Computed values

With DFT-PBE, we obtain for HfGeTi2O8 in P422 (at 5 GPa) a lattice parameter along the a axis of 4.953 Å, a length of lattice vector c of 4.840 Å, a mass density of 6.640 g/cc, an average nearest-neighbour interatomic distance of 1.924 Å, a shortest Hf nearest-neighbour distance of 2.165 Å and a maximum first-shell Hf–neighbour separation r_max of 2.165 Å.
Calculations on CaCo2TiO6 in R32 with BLYP (remark: doubtful: it includes the strain energy of another functional's geometry) yield a formation enthalpy of -2.0 eV per atom.
Calculations on Cd3HgTe4 in P-43m with DFT-PBE yield a calculated Eg of 0.3 eV. In experiments on Cd0.75Hg0.25Te (alloy, F-43m), the optical gap is 1.03 eV (film, electrodeposited, annealed at 300 C, optical absorption).
With DFT-PBEsol, we obtain for RuIr in P-6m2 a V/N of 14 Å³ per atom.
Calculations on ordered WSe1.5S0.5 in Cm with DFT (LDA) (remark: doubtful: it includes the strain energy of another functional's geometry) yield a formation enthalpy of -0.7 eV per atom.
With DFT-PBEsol, we obtain for W2Co2CuAl3 in Pmmm a near-Fermi-level density of states (DOS, window half-width ≈ 0.2 eV) of 0.778 states/eV per atom.
Calculations on GaAl2PAs2 in I-4m2 with GFN1-xTB (tight binding) yield a V/N of 22 Å³ per atom.
With DFT (LDA), we obtain for CdNiCl4 in C2/m (+1.2% uniaxial strain along [010]) a V/N of 20 Å³ per atom.
With DFT (LDA), we obtain for BeAl in P-6m2 (at 6 GPa) a V/N of 12 Å³ per atom.
Calculations on ordered In0.5Ga0.5As0.5Sb0.5 in Pmm2 (+1.2% biaxial strain in the (001) plane) with PET-MAD-S 1.6 (machine-learned potential) (remark: without LO-TO splitting) yield a maximum zone-center phonon frequency (no LO-TO splitting) of 221 cm⁻¹.
Calculations on CoZn3O4 in Pm with DFT (LDA) (remark: doubtful: it includes the strain energy of another functional's geometry) yield a formation enthalpy of -1.5 eV per atom.
With revPBE, we obtain for a sheet of MoSe2 (-1% biaxial strain in its plane) a min. optical phonon freq. at Γ (imag. as negative) of 154.9 cm⁻¹.
Calculations on RbCl in Pm-3m (+2.4% biaxial strain in the (110) plane) with HSE06@PBE yield a calculated Eg of 6.3 eV. Experimentally, unstrained RbCl (NaCl type, Fm-3m) has a band gap of 8.2 eV.
Calculations on GeSb in P63/mmc with DFT (LDA) yield a DOS at the Fermi level of 0.414 states/eV per atom and an average Fermi velocity of 8.754 10⁵ m/s.
Calculations on CsCl-type ZnTi with DFT-r2SCAN yield a V/N of 15 Å³ per atom.
Calculations on NaHF2 in R-3m (-1.2% uniaxial strain along [0001]) with PBE+D3(BJ) yield an E_strain of 0.391 meV per atom and a uniaxial tensile stress (negative in compression) of -0.837 GPa.
With DFT (LDA), we obtain for TlMgLaMoO6 in F-43m a hole conductivity effective mass (directional harmonic mean) of 1.036 m_e.
With HSEsol, we obtain for LiSbSe2 in Cmme a calculated Eg of 0.0 eV.
With DFT-PBE, we obtain for CdSiCS in P3m1 (remark: doubtful) a conduction-band effective mass of 0.31 m_e.
Calculations on SnBiSbS4 in R3m with DFT (LDA) (remark: doubtful: it relaxed to a cell whose proportions differ from the given one's by over 8%; without LO-TO splitting) yield a maximum zone-center phonon frequency (no LO-TO splitting) of 322 cm⁻¹.
With DFT-PBE, we obtain for stannite Ag2ZnGeS4 a formation enthalpy of -0.4 eV per atom. When Ag2ZnGeS4 (phase not stated) is measured, the formation enthalpy is -448.9 kJ/mol (298.15 K, from equilibrium with GeS, Ge and ZnS, extrapolated from about 500 K, EMF of galvanic cells).
Calculations on CaHgIn10 in P6/mmm with PET-OMAD-S (machine-learned potential) yield a V/N of 28 Å³ per atom.
Calculations on RbK5Cl6 in C2/m (+2.25% biaxial strain in the (100) plane, other dimensions held) with PET-MAD-S 1.6 (machine-learned potential) yield an E_strain of 3.851 meV per atom and an average in-plane normal stress (+ tensile, − compressive) of 0.827 GPa.
Calculations on Ge3Si in R3m (+3.6% shear strain between [0001] and [11-20]) with DFT (LDA) (remark: without LO-TO splitting) yield a maximum zone-center phonon frequency (no LO-TO splitting) of 401 cm⁻¹.